Formula; Space group; Theory; Result
cesium thallium magnesium bromide CsTlMgBr6; P312, trigonal; HSE; "calculated least direct gap 2.78 eV; calculated band gap with spin-orbit coupling 2.64 eV; calculated least direct gap with spin-orbit coupling 2.64 eV"
Cr4Fe5 intermetallic; I4/mmm, tetragonal; r²SCAN; energy of formation 0.21 eV/atom